1. Al3InP4 (space group P-43m), Sc incorporated on the Al sublattice, an ordered alloy: DFT (r2SCAN) distance between Sc and its nearest neighbor P in the 0 charge state 2.54 angstrom, off-centre displacement of the Sc atom at charge 0 0.01 angstrom